{"compound": "tetrakis(dimethylamido)zirconium on clean Pd(111)", "system": "intact molecule, surface coverage 0.95 nm^-2", "method": "rev-vdW-DF2", "min. d(Zr–Pd), adsorbate Zr to surface Pd [Å]": 2.79}